Calculated properties

According to r2SCAN, calcium titanium oxide (Ca4Ti3O10) (I4/mmm) has a mean atomic volume of 12 A^3/atom.